We ran DFT (r2SCAN) on Sr3Ag11 [Immm] and found that its PDOS(EF) of strontium 4d orbitals per eV per atom of Sr is 0.44 and its PDOS(EF) of silver 4d orbitals per eV per atom of Ag is 0.030. We ran DFT (r2SCAN) on orthorhombic V3C [Pnma, No. 62] and found that its real part of the dielectric function at 633 nm is 3.3 and its imaginary part of the dielectric function at 633 nm is 29. We ran r2SCAN+rVV10 on monoclinic C6H8CdN10O4 [C2/c, No. 15] and found that its shear modulus is 7.7 GPa, its Young's modulus E is 20.6 GPa, its Poisson's ratio is 0.34, its density is 2.23 g/cm3, its bulk modulus is 18.0 GPa and its universal anisotropy index (5G_V/GR + KV/KR − 6) is 2.5. When the 121Sb Mössbauer parameters of tetragonal NiSbO4 [I4_1md, No. 109] is calculated with DFT (r2SCAN), the isomer shift at Sb nuclei (InSb standard) is 7.90 mm/s, the Sb quadrupole coupling constant is 3.36 mm/s, the Vzz(Sb) is -7.66 ×10²¹ V/m² and the (Vxx − Vyy)/Vzz at the Sb site is 0.63. When ZnSiSb2 [I-42d] is calculated with r2SCAN+rVV10, the volume is 27.1 Å3/atom. When rhombohedral MnK3O3Se [R3c, No. 161] is calculated with DFT (r2SCAN), the me* (DOS) is 19 m₀, the conduction band effective density of states Nc at 300 K is 2.1e+21 cm⁻³, the energy separation to the next conduction band of the same spin is 0.37 eV, the mh is 33 m₀, the valence-band density-of-states effective mass is 22 m₀ and the effective density of states for holes at T = 300 K is 2.6e+21 cm⁻³. When monoclinic MoLaN3 [C2/c, No. 15] is calculated with DFT (r2SCAN), the bulk elastic modulus is 90 GPa. When Nb2MoTe4Se2 [R3m] is calculated with r2SCAN+rVV10, the volume is 25.1 Å3/atom.